DFT results

formula, system, functional, mean Hf-F bond length between added atoms and the substrate [Å]
D022 Al3Hf(112) with one adsorbed F atom per cell, cell cross-section parallel to the surface: 116 Å², r²SCAN, 1.91